{"compound": "amorphous InGaZnO4 (cooled at 270 K/ps)", "system": "Ga atom (bonded to 4 O; 3.05 Å from the defect) at an O vacancy (charge +2; the missing O was bonded to 2 In and 2 Zn; nearest metals Zn at 1.6 Å, Zn at 1.9 Å, In at 2.5 Å, In at 2.6 Å and Ga at 3.0 Å)", "method": "LAK on r2SCAN geometries", "remark": "such values missed their lab check; a learned potential made the glass; includes a lasting rearrangement of the glass", "⁷¹Ga NMR quadrupolar coupling parameter C_Q [MHz]": 12.6}